Simulation summary

isolated system of one neutral oxygen atom and one neutral bismuth atom, ΔE = E$_{pair}$ − ΣE_atom, lowest electronic state identified / scalar-relativistic CCSD(T) (remark: not checked against measurements; lacks spin-orbit coupling, which matters here) / interaction energy ΔE$_{int}$ at 1.5 Å 2.324 eV / interaction energy ΔE$_{int}$ at 1.6 Å -0.775 eV / interaction energy ΔE$_{int}$ at 1.8 Å -3.283 eV
reaction ScCp2Cl(g) + 11/2 [AlH(CH3)2]2(g) → Al3Sc(s) + 2 AlCp(g) + 5 Al(CH3)3(g) + AlCl(g) + 2 H2(g) + 7 CH4(g) / ωB97M-V with measured sublimation enthalpies and rev-vdW-DF2's formation energy of the solid (remark: this method missed its lab check) / enthalpy change of the reaction at 298 K 3.51 eV